Simulation summary

Calculations on S3 Te1 Ti2 in P3m1 (under 4 GPa) with HSE12s yield a calculated bandgap energy of 0.00 eV. With HSE12s, we obtain for NbW2Al in I41/amd a calculated bandgap energy of 0.00 eV.